Calculated properties

With r2SCAN, we obtain for InAg3 (#69) a unit cell dimension a of 5.949 Å, a lattice parameter b of 5.951 Å, a cell parameter along the c axis of 16.59 Å, a density ρ of 9.914 g/cc, an average nearest-neighbor distance of 2.935 Å and a mean interatomic distance between silver and its 12 nearest neighbouring atoms of 2.961 Å.
With BEEF-vdW, we obtain for silicon-site phosphorus (PSi) (site 1 of 2) in MoNbSi2C4 (#156) (1 in 8) a substitutional energy of 0.72 eV.